originally bare ZrN(100) in which 2.4 N per nm² were replaced by 3 F apiece (periodic surface cell, 0.84 nm² in area) was studied in r²SCAN+rVV10 (remark: from a provisional projection), where its average F–Zr ICOHP of added F bonded to 2 Zr equals -3.57 eV and its ⟨ICOBI⟩(F–Zr), added F, CN_Zr = 2 equals 0.40. Within r²SCAN+rVV10, hydroxylated monoclinic ZrO₂ (001) slab, 7.5 bridging OH per nm², 1.9 OH per nm² replaced by F (periodic surface cell, 1.07 nm² in area) (remark: from a provisional projection) is found to have an average F–Zr ICOHP of added F bonded to 2 Zr of -3.46 eV and a ⟨ICOBI⟩(F–Zr), added F, CN_Zr = 2 of 0.37.